As2BiLa2Pd2Rh2Sb (P21/m, monoclinic), 2/2 SL by DFT (r2SCAN) => mean interatomic distance between antimony and its 5 nearest neighbouring atoms 2.657 Å, mean interatomic distance between bismuth and its 5 nearest neighbouring atoms 2.765 Å